| formula | space group | case | method | remark | result |
|---|---|---|---|---|---|
| LaMg2Pd | Cmcm | r2SCAN structure, axes a < c < b | r²SCAN + Boltzmann transport with a constant mean free path | this method missed its lab check; the mean Hall coefficient's sign depends on the scattering that is assumed; so anisotropic that a polycrystal's value can lie far from the mean | low-field Hall coefficient R0 for H ∥ a at T = 295 K 8.95 ×10⁻¹⁰ m³/C; low-field Hall coefficient R0 for H ∥ b at T = 295 K -1.51 ×10⁻¹⁰ m³/C; weak-field ordinary Hall constant at 295 K for a c-axis field (positive if hole-like) -3.36 ×10⁻¹⁰ m³/C; ordinary Hall coefficient R0 in the weak-field limit at 295 K, averaged over directions (negative for electron-like carriers) 1.36 ×10⁻¹⁰ m³/C |
| GaBaGe | P6_3/mmc | relaxed using the r2SCAN functional | HSE06 + Boltzmann transport with a constant mean free path | the same calculation in r2SCAN missed its lab check; a component's sign depends on the scattering that is assumed | low-field Hall coefficient R0 for H ∥ a at T = 295 K -1.87 ×10⁻¹⁰ m³/C; weak-field ordinary Hall constant at 295 K for a c-axis field (positive if hole-like) -5.05 ×10⁻¹⁰ m³/C; ordinary Hall coefficient R0 in the weak-field limit at 295 K, averaged over directions (negative for electron-like carriers) -2.93 ×10⁻¹⁰ m³/C |
| Ni12Lu2As7 | P-6 | relaxed using the r2SCAN functional | r²SCAN + Boltzmann transport with a constant relaxation time | this method missed its lab check on Hall coefficients for a constant mean free path; so anisotropic that a polycrystal's value can lie far from the mean | low-field Hall coefficient R0 for H ∥ a at T = 295 K 3.35 ×10⁻¹⁰ m³/C; weak-field ordinary Hall constant at 295 K for a c-axis field (positive if hole-like) 12.5 ×10⁻¹⁰ m³/C; ordinary Hall coefficient R0 in the weak-field limit at 295 K, averaged over directions (negative for electron-like carriers) 6.41 ×10⁻¹⁰ m³/C |
| Sn3ZnZr5 | P6_3/mcm | relaxed using the r2SCAN functional | HSE06 + Boltzmann transport with a constant mean free path | the same calculation in r2SCAN missed its lab check; so anisotropic that a polycrystal's value can lie far from the mean | low-field Hall coefficient R0 for H ∥ a at T = 295 K -3.56 ×10⁻¹⁰ m³/C; weak-field ordinary Hall constant at 295 K for a c-axis field (positive if hole-like) 11.3 ×10⁻¹⁰ m³/C; ordinary Hall coefficient R0 in the weak-field limit at 295 K, averaged over directions (negative for electron-like carriers) 1.40 ×10⁻¹⁰ m³/C |
| PbZnCa | P6_3/mmc | relaxed using the r2SCAN functional | HSE06 + Boltzmann transport with a constant relaxation time | the same calculation in r2SCAN missed its lab check on Hall coefficients for a constant mean free path; the mean Hall coefficient's sign depends on the scattering that is assumed; so anisotropic that a polycrystal's value can lie far from the mean | low-field Hall coefficient R0 for H ∥ a at T = 295 K 39.9 ×10⁻¹⁰ m³/C; weak-field ordinary Hall constant at 295 K for a c-axis field (positive if hole-like) 151 ×10⁻¹⁰ m³/C; ordinary Hall coefficient R0 in the weak-field limit at 295 K, averaged over directions (negative for electron-like carriers) 76.9 ×10⁻¹⁰ m³/C |
| Sc2BC2 | I4/mmm | relaxed using the r2SCAN functional | r²SCAN + Boltzmann transport with a constant relaxation time | this method missed its lab check on Hall coefficients for a constant mean free path; a component's sign depends on the scattering that is assumed | low-field Hall coefficient R0 for H ∥ a at T = 295 K -0.576 ×10⁻¹⁰ m³/C; weak-field ordinary Hall constant at 295 K for a c-axis field (positive if hole-like) -1.25 ×10⁻¹⁰ m³/C; ordinary Hall coefficient R0 in the weak-field limit at 295 K, averaged over directions (negative for electron-like carriers) -0.801 ×10⁻¹⁰ m³/C |
| Al2RhLi | Fm-3m | relaxed using the r2SCAN functional | PBEsol + Boltzmann transport with a constant mean free path | the same calculation in r2SCAN missed its lab check | ordinary Hall coefficient for ωcτ ≪ 1 at 295 K (RH < 0 for electrons) 0.577 ×10⁻¹⁰ m³/C |
| Chevrel-phase Mo6TlS8 | - | relaxed using the r2SCAN functional | HSE06 + Boltzmann transport with a constant mean free path | the same calculation in r2SCAN missed its lab check | low-field Hall coefficient R0 for H ∥ a at T = 295 K -9.57 ×10⁻¹⁰ m³/C; weak-field ordinary Hall constant at 295 K for a c-axis field (positive if hole-like) -5.55 ×10⁻¹⁰ m³/C; ordinary Hall coefficient R0 in the weak-field limit at 295 K, averaged over directions (negative for electron-like carriers) -8.23 ×10⁻¹⁰ m³/C |
| AuCd-type PtMo | - | geometry optimized at the r²SCAN level, axis convention b < a < c | HSE06 + Boltzmann transport with a constant relaxation time | the same calculation in r2SCAN missed its lab check on Hall coefficients for a constant mean free path; so anisotropic that a polycrystal's value can lie far from the mean | low-field Hall coefficient R0 for H ∥ a at T = 295 K 2.76 ×10⁻¹⁰ m³/C; low-field Hall coefficient R0 for H ∥ b at T = 295 K 5.29 ×10⁻¹⁰ m³/C; weak-field ordinary Hall constant at 295 K for a c-axis field (positive if hole-like) 1.19 ×10⁻¹⁰ m³/C; ordinary Hall coefficient R0 in the weak-field limit at 295 K, averaged over directions (negative for electron-like carriers) 3.08 ×10⁻¹⁰ m³/C |
| Lu3Pt4 | R-3 | r2SCAN structure | r²SCAN + Boltzmann transport with a constant relaxation time | this method missed its lab check on Hall coefficients for a constant mean free path; the mean Hall coefficient's sign depends on the scattering that is assumed | low-field Hall coefficient R0 for H ∥ a at T = 295 K -0.386 ×10⁻¹⁰ m³/C; weak-field ordinary Hall constant at 295 K for a c-axis field (positive if hole-like) -3.02 ×10⁻¹⁰ m³/C; ordinary Hall coefficient R0 in the weak-field limit at 295 K, averaged over directions (negative for electron-like carriers) -1.26 ×10⁻¹⁰ m³/C |
| Ag3BO3 | R32 | r2SCAN structure | HSE06 + Boltzmann transport with a constant relaxation time | the same calculation in r2SCAN missed its lab check on Hall coefficients for a constant mean free path; its Fermi surface is small, so slight doping could change this greatly; the lattice has imaginary phonons at 295 K in one or more functionals; a component's sign depends on the scattering that is assumed | low-field Hall coefficient R0 for H ∥ a at T = 295 K -2450 ×10⁻¹⁰ m³/C; weak-field ordinary Hall constant at 295 K for a c-axis field (positive if hole-like) -2910 ×10⁻¹⁰ m³/C; ordinary Hall coefficient R0 in the weak-field limit at 295 K, averaged over directions (negative for electron-like carriers) -2600 ×10⁻¹⁰ m³/C |
| ZnPd2 | Pnma | geometry optimized at the r²SCAN level, axis convention b < a < c | PBEsol + Boltzmann transport with a constant mean free path | the same calculation in r2SCAN missed its lab check | low-field Hall coefficient R0 for H ∥ a at T = 295 K -4.37 ×10⁻¹⁰ m³/C; low-field Hall coefficient R0 for H ∥ b at T = 295 K -2.04 ×10⁻¹⁰ m³/C; weak-field ordinary Hall constant at 295 K for a c-axis field (positive if hole-like) 1.71 ×10⁻¹⁰ m³/C; ordinary Hall coefficient R0 in the weak-field limit at 295 K, averaged over directions (negative for electron-like carriers) -1.57 ×10⁻¹⁰ m³/C |
| Ag4Sc | I4/m | relaxed using the r2SCAN functional | HSE06 + Boltzmann transport with a constant mean free path | the same calculation in r2SCAN missed its lab check; a component's sign depends on the scattering that is assumed | low-field Hall coefficient R0 for H ∥ a at T = 295 K 3.28 ×10⁻¹⁰ m³/C; weak-field ordinary Hall constant at 295 K for a c-axis field (positive if hole-like) 0.872 ×10⁻¹⁰ m³/C; ordinary Hall coefficient R0 in the weak-field limit at 295 K, averaged over directions (negative for electron-like carriers) 2.48 ×10⁻¹⁰ m³/C |
| Hf2Zn | I4/mmm | r2SCAN structure | r²SCAN+SOC + Boltzmann transport with a constant relaxation time | the same calculation in r2SCAN missed its lab check on Hall coefficients for a constant mean free path | low-field Hall coefficient R0 for H ∥ a at T = 295 K -3.54 ×10⁻¹⁰ m³/C; weak-field ordinary Hall constant at 295 K for a c-axis field (positive if hole-like) -2.34 ×10⁻¹⁰ m³/C; ordinary Hall coefficient R0 in the weak-field limit at 295 K, averaged over directions (negative for electron-like carriers) -3.14 ×10⁻¹⁰ m³/C |
| BaCd2 | Imma | r2SCAN structure, axes a < b < c | PBEsol + Boltzmann transport with a constant mean free path | the same calculation in r2SCAN missed its lab check; the mean Hall coefficient's sign depends on the scattering that is assumed | low-field Hall coefficient R0 for H ∥ a at T = 295 K -2.74 ×10⁻¹⁰ m³/C; low-field Hall coefficient R0 for H ∥ b at T = 295 K 6.10 ×10⁻¹⁰ m³/C; weak-field ordinary Hall constant at 295 K for a c-axis field (positive if hole-like) -11.5 ×10⁻¹⁰ m³/C; ordinary Hall coefficient R0 in the weak-field limit at 295 K, averaged over directions (negative for electron-like carriers) -2.71 ×10⁻¹⁰ m³/C |
| Sn6Zn3Ca2 | Cmcm | r²SCAN geometry, c < a < b setting | r²SCAN + Boltzmann transport with a constant relaxation time | this method missed its lab check on Hall coefficients for a constant mean free path; the mean Hall coefficient's sign depends on the scattering that is assumed | low-field Hall coefficient R0 for H ∥ a at T = 295 K 14.6 ×10⁻¹⁰ m³/C; low-field Hall coefficient R0 for H ∥ b at T = 295 K -3.30 ×10⁻¹⁰ m³/C; weak-field ordinary Hall constant at 295 K for a c-axis field (positive if hole-like) 10.2 ×10⁻¹⁰ m³/C; ordinary Hall coefficient R0 in the weak-field limit at 295 K, averaged over directions (negative for electron-like carriers) 7.17 ×10⁻¹⁰ m³/C |
| PtTe | R-3m | relaxed using the r2SCAN functional | HSE06 + Boltzmann transport with a constant relaxation time | the same calculation in r2SCAN missed its lab check on Hall coefficients for a constant mean free path; without dispersion, so weakly bound layers or chains may lie too far apart | low-field Hall coefficient R0 for H ∥ a at T = 295 K 1.43 ×10⁻¹⁰ m³/C; weak-field ordinary Hall constant at 295 K for a c-axis field (positive if hole-like) 1.91 ×10⁻¹⁰ m³/C; ordinary Hall coefficient R0 in the weak-field limit at 295 K, averaged over directions (negative for electron-like carriers) 1.59 ×10⁻¹⁰ m³/C |
| Hf2CuSb3 | P-4m2 | r2SCAN structure | PBEsol + Boltzmann transport with a constant mean free path | the same calculation in r2SCAN missed its lab check; a component's sign depends on the scattering that is assumed; so anisotropic that a polycrystal's value can lie far from the mean | low-field Hall coefficient R0 for H ∥ a at T = 295 K -1.19 ×10⁻¹⁰ m³/C; weak-field ordinary Hall constant at 295 K for a c-axis field (positive if hole-like) 2.07 ×10⁻¹⁰ m³/C; ordinary Hall coefficient R0 in the weak-field limit at 295 K, averaged over directions (negative for electron-like carriers) -0.104 ×10⁻¹⁰ m³/C |
| zeta-Zn13Co | - | r2SCAN-relaxed structure, c < b < a | PBEsol + Boltzmann transport with a constant relaxation time | the same calculation in r2SCAN missed its lab check on Hall coefficients for a constant mean free path | ordinary Hall coefficient R0 in the weak-field limit at 295 K, averaged over directions (negative for electron-like carriers) 2.31 ×10⁻¹⁰ m³/C |
| Ni2YSi2 | I4/mmm | relaxed using the r2SCAN functional | r²SCAN + Boltzmann transport with a constant relaxation time | this method missed its lab check on Hall coefficients for a constant mean free path; the mean Hall coefficient's sign depends on the scattering that is assumed | low-field Hall coefficient R0 for H ∥ a at T = 295 K 1.41 ×10⁻¹⁰ m³/C; weak-field ordinary Hall constant at 295 K for a c-axis field (positive if hole-like) -1.55 ×10⁻¹⁰ m³/C; ordinary Hall coefficient R0 in the weak-field limit at 295 K, averaged over directions (negative for electron-like carriers) 0.421 ×10⁻¹⁰ m³/C |
| Rh2LaP2 | P4/nmm | relaxed using the r2SCAN functional | LAK + Boltzmann transport with a constant mean free path | the same calculation in r2SCAN missed its lab check; so anisotropic that a polycrystal's value can lie far from the mean | low-field Hall coefficient R0 for H ∥ a at T = 295 K 5.58 ×10⁻¹⁰ m³/C; weak-field ordinary Hall constant at 295 K for a c-axis field (positive if hole-like) 3.31 ×10⁻¹⁰ m³/C; ordinary Hall coefficient R0 in the weak-field limit at 295 K, averaged over directions (negative for electron-like carriers) 4.82 ×10⁻¹⁰ m³/C |
| Pd2SrSi2 | I4/mmm | relaxed using the r2SCAN functional | LAK + Boltzmann transport with a constant relaxation time | the same calculation in r2SCAN missed its lab check on Hall coefficients for a constant mean free path; a component's sign depends on the scattering that is assumed | low-field Hall coefficient R0 for H ∥ a at T = 295 K 1.10 ×10⁻¹⁰ m³/C; weak-field ordinary Hall constant at 295 K for a c-axis field (positive if hole-like) -0.584 ×10⁻¹⁰ m³/C; ordinary Hall coefficient R0 in the weak-field limit at 295 K, averaged over directions (negative for electron-like carriers) 0.539 ×10⁻¹⁰ m³/C |
| cementite-type Pd3Si | - | r²SCAN geometry, c < a < b setting | HSE06 + Boltzmann transport with a constant mean free path | the same calculation in r2SCAN missed its lab check | low-field Hall coefficient R0 for H ∥ a at T = 295 K 6.12 ×10⁻¹⁰ m³/C; low-field Hall coefficient R0 for H ∥ b at T = 295 K -12.8 ×10⁻¹⁰ m³/C; weak-field ordinary Hall constant at 295 K for a c-axis field (positive if hole-like) 4.27 ×10⁻¹⁰ m³/C; ordinary Hall coefficient R0 in the weak-field limit at 295 K, averaged over directions (negative for electron-like carriers) -0.818 ×10⁻¹⁰ m³/C |
| Ni2LiP2 | I4/mmm | relaxed using the r2SCAN functional | r²SCAN + Boltzmann transport with a constant mean free path | this method missed its lab check; a component's sign depends on the scattering that is assumed | low-field Hall coefficient R0 for H ∥ a at T = 295 K -1.96 ×10⁻¹⁰ m³/C; weak-field ordinary Hall constant at 295 K for a c-axis field (positive if hole-like) 0.413 ×10⁻¹⁰ m³/C; ordinary Hall coefficient R0 in the weak-field limit at 295 K, averaged over directions (negative for electron-like carriers) -1.17 ×10⁻¹⁰ m³/C |